Computed values

harmonic transition-state theory on optB88-vdW//rev-vdW-DF2 gives the conversion of adsorbed Rh(CH$_2$CHCHCH$_2$) and adsorbed oxygen into adsorbed Rh(CH$_2$CHCCH$_2$) and adsorbed OH on Rh(111) (remark: the same calculation in rev-vdW-DF2 missed its lab check on barriers) a log10 of the forward rate constant in s⁻¹ at 200 °C, per site at unit coverages of -0.5, a log10 of the forward rate constant in s⁻¹ at 300 °C, per site at unit coverages of 1.8, a log10 of the forward rate constant in s⁻¹ at 400 °C, per site at unit coverages of 3.5 and a common logarithm of the rate constant of the back reaction in s⁻¹ per site, at 300 °C and unit coverages of 3.4.

HSE06-D3(BJ)//r²SCAN+rVV10 gives the reaction O-[C4H12NSi]* + Hf(MeCp)2Me2 → O-Hf(MeCp)2Me* + [C4H12NSi]Me (Hf(MeCp)2Me2 = dimethylbis(methylcyclopentadienyl)hafnium) at a full inhibitor layer of bis(dimethylamino)dimethylsilane (bound by SiMe2(NMe2)2 + H* → SiC4H12N* + C2H7N; 2.1 per nm²), less one molecule per cell, on amorphous SiO2 with 4.1 OH per nm² (1.45 nm² cell) (remark: not checked against measurements; one patch of a glass that a learned potential made; the reference layer relaxed to a lower form; the slab has a lower form) an energy change of reaction from isolated reactants to adsorbed products of 0.12 eV and a reaction energy from the separated reactants to the separated products of -0.47 eV.

r2SCAN predicts that the H$_{\mathrm{i}}$-Si$_{\mathrm{Ga}}$ associate in cubic GaAs (defect charge 0, point group C3v) has a length of the Si–H bond at the defect center in a supercell of 64 lattice sites with single-k-point sampling of 1.519 Å and a net μ$_{spin}$ of 0 Bohr magnetons.

RPBE ΔSCF on r²SCAN+rVV10 geometries predicts that an Al atom (in CH3Al; bonded to C, and to 4 Mo of the surface) of the adsorbed product of the step AlMe2* → AlMe* + Me* (earlier: AlMe3 monomer dissociates at its bond to Me) on pristine molybdenum (110) substrate (adsorption density 0.89 nm⁻²) (remark: its lab check passed, but had no case like this; its calibration, in a metal, may not carry over; the product may have lower forms) has an Al 2p3/2 binding energy (referenced to the Fermi level, calibrated to one measured line) of 72.02 eV.

DLPNO-CCSD(T)/CBS//B3LYP-D4 plus ωB97M-V/SMD solvation gives the aqueous cleavage of the Si-Ge bond of SiF3-GeH3 (a cluster model of SiGe) by OH⁻ (3 further explicit waters, etchant at 1 mol/L, associative path) (remark: this method missed its lab check; in ωB97M-V/SMD it lies below a neighboring minimum, so is no barrier from that side) a free energy at 25 °C of the second activated complex (2 hydrogen transfers) relative to the sum of the individual reactant free energies of 25.8 kJ mol⁻¹ and a ΔG (separated reactants → TS5, H transfer, T = 25 °C) of -40.2 kJ mol⁻¹.

r2SCAN predicts that the H$_{\mathrm{i}}$-Si$_{\mathrm{Hf}}$ associate in ordered Hf$_{0.5}$Zr$_{0.5}$O$_2$ [Pc] (polar orthorhombic phase, Hf and Zr in alternate (001) planes, charge -1, C1 symmetry, local vibrational mode: the 3rd highest of 6, a bend or wag of H across its bond to Si) has a mode kinetic energy fraction on the defect H of 0.52, a squared amplitude of the normalised mass-weighted eigenvector on one O atom at a distance of 1.64 Å from the defect Si of 0.35, a mode kinetic energy fraction on the defect Si of 0.08 and a squared amplitude of the normalised mass-weighted eigenvector on one O atom at a distance of 1.66 Å from the defect Si of 0.02.

optB88-vdW//r²SCAN+rVV10 gives the reaction [C6H15O3Si]* + Ru(PhEt)(Et-chd) → [C6H15O3Si]Ru(PhEt)* + Et-chd (Ru(PhEt)(Et-chd) = (1-ethyl-1,4-cyclohexadiene)(ethylbenzene)ruthenium) at a full inhibitor layer of trimethoxy(propyl)silane (bound by Si(nPr)(OMe)3 → SiC6H15O3* + ½ H2; 1.9 per nm²) on clean (0001) surface of ruthenium (in-plane cell area 1.57 nm²) (remark: not checked against measurements; from a constrained structure, not a true saddle; the products lie above the transition state) a transition-state level, with the zero of energy at the separated reactants of 1.37 eV.

B2GP-PLYP-D3(BJ)//ωB97X-D3(BJ) predicts that gaseous Nb(OH)2⁺ (triplet, cation of: dihydroxoniobium) (remark: the singlet is spin-contaminated, so the true gap is probably about twice this) has an E(singlet) − E(triplet) of 0.24 eV.